formula & space group & method & remark & ΔE$_{mix}$ vs. F$\bar{4}$3m BN and F$\bar{4}$3m AlN [meV per atom] \\
\hline
AlBN2 & P-4m2 & DFT-LDA & doubtful: it includes the strain energy of another functional's geometry & 338.1 \\